We ran RPBE on r2SCAN geometries on vacancy-mediated germanium diffusion in hexagonal Ti<sub>3</sub>SiC<sub>2</sub> in P6<sub>3</sub>/mmc (substituting for Si, as a complex with a vacant Si site) (remark: the same calculation in r2SCAN missed its lab check) and found that its Q at fixed vacancy concentration is 0.68 eV.
We ran DFT (r2SCAN) on vacancy-mediated gold diffusion in trigonal Ta<sub>2</sub>C in P-3m1 (substituting for Ta, as a complex with a vacant Ta site) (remark: this method missed its lab check) and found that its Q at fixed vacancy concentration is 2.32 eV.
When vacancy-mediated niobium diffusion in cubic Mo<sub>3</sub>Al in Pm-3n (substituting for Mo, as a complex with a vacant Mo site) is calculated with PBEsol on r2SCAN geometries (remark: the same calculation in r2SCAN missed its lab check; an upper bound), the Q at fixed vacancy concentration is 3.45 eV.
We ran PBEsol on r2SCAN geometries on vacancy-mediated cadmium diffusion in hexagonal TaSi<sub>2</sub> in P6<sub>2</sub>22 (substituting for Si, as a complex with a vacant Si site) (remark: the same calculation in r2SCAN missed its lab check) and found that its Q at fixed vacancy concentration is 0.82 eV.
We ran PBEsol on r2SCAN geometries on vacancy-mediated osmium diffusion in cubic RuSi in Pm-3m (initial configuration Os on Si site plus V(Si), ground-state pair has Os shifted to the Ru site) (remark: the same calculation in r2SCAN missed its lab check; may not be converged with the cell's size) and found that its Q at fixed vacancy concentration is 1.35 eV.
We ran PBEsol on r2SCAN geometries on vacancy-mediated cobalt diffusion in orthorhombic TiSi<sub>2</sub> in Cmcm (substituting for Ti, with an Ti vacancy partner, cell setting a < c < b) (remark: the same calculation in r2SCAN missed its lab check; an upper bound; a lower path may be missing) and found that its Q at fixed vacancy concentration is 4.02 eV.
When vacancy-mediated germanium diffusion in cubic NbC in Fm-3m (substituting for Nb, as a complex with a vacant Nb site) is calculated with PBEsol on r2SCAN geometries (remark: the same calculation in r2SCAN missed its lab check; the ideal crystal is unstable in this method), the Q at fixed vacancy concentration is 4.50 eV.
We ran RPBE on r2SCAN geometries on Hf migration by the vacancy mechanism in NbSi2 in P6222 (on Nb's site, paired with a vacancy of Nb) (remark: the same calculation in r2SCAN missed its lab check; an upper bound) and found that its Q at fixed vacancy concentration is 4.56 eV.
We ran RPBE on r2SCAN geometries on Pt migration by the vacancy mechanism in Ta2AlC in P63/mmc (on Al's site, paired with a vacancy of Al) (remark: the same calculation in r2SCAN missed its lab check) and found that its Q at fixed vacancy concentration is 0.72 eV.
When vacancy-mediated nickel diffusion in tetragonal NbAl<sub>3</sub> in I4/mmm (substituting for Al, as a complex with a vacant Al site) is calculated with RPBE on r2SCAN geometries (remark: the same calculation in r2SCAN missed its lab check), the Q at fixed vacancy concentration is 1.88 eV.
We ran PBEsol on r2SCAN geometries on vacancy-mediated bismuth diffusion in cubic HfN in Fm-3m (substituting for Hf, as a complex with a vacant Hf site) (remark: the same calculation in r2SCAN missed its lab check) and found that its Q at fixed vacancy concentration is 4.51 eV.
When vacancy-mediated rhodium diffusion in cubic Ni<sub>3</sub>Si in Pm-3m (substituting for Ni, as a complex with a vacant Ni site) is calculated with RPBE on r2SCAN geometries (remark: the same calculation in r2SCAN missed its lab check; an upper bound), the Q at fixed vacancy concentration is 0.95 eV.
We ran RPBE on r2SCAN geometries on vacancy-mediated indium diffusion in hexagonal ZrB<sub>2</sub> in P6/mmm (substituting for Zr, as a complex with a vacant Zr site) (remark: the same calculation in r2SCAN missed its lab check; may not be converged with the cell's size) and found that its Q at fixed vacancy concentration is 4.93 eV.
We ran optB86b-vdW on r2SCAN geometries on vacancy-mediated osmium diffusion in trigonal Ni<sub>2</sub>Al<sub>3</sub> in P-3m1 (substituting for Ni, as a complex with a vacant Ni site) (remark: the same calculation in r2SCAN missed its lab check) and found that its Q at fixed vacancy concentration is 2.75 eV.
We ran optB86b-vdW on r2SCAN geometries on vacancy-mediated zirconium diffusion in cubic RuTi in Pm-3m (initial configuration Zr on Ru site plus V(Ru), ground-state pair has Zr shifted to the Ti site) (remark: the same calculation in r2SCAN missed its lab check; a structure wasn't relaxed in its final electronic state; may not be converged with the cell's size; an upper bound) and found that its Q at fixed vacancy concentration is 3.86 eV.
We ran PBEsol on r2SCAN geometries on Zn migration by the vacancy mechanism in Ti2AlC in P63/mmc (on Al's site, paired with a vacancy of Al) (remark: the same calculation in r2SCAN missed its lab check) and found that its Q at fixed vacancy concentration is 0.80 eV.